hybrid DFT (HSE06) run on Cd₃ZnS₄ (P4̄3m, No. 215), point defect In_Cd finished: (+/0) defect level above the top of the valence band = 2.30 eV, (+/0) defect level below the bottom of the conduction band = 0.03 eV